{"formula": "TaPt5", "sg": "C2/m", "xc": "r2SCAN meta-GGA", "elastic constant (C46) [GPa]": 4.6}